Formula & Space group & Case & Theory & Remark & Substitution energy [eV] \\
\hline
YSi$_3$ & I4/mmm & Bi on the Y site (BiY) (12-fold site), 1 in 8 & HSE & doubtful & 4.68 \\
In$_2$Ag$_3$Au & P3m1 & Cd on the Ag site (CdAg) (site 4 of 6), 1 in 24 & r²SCAN & - & -0.08 \\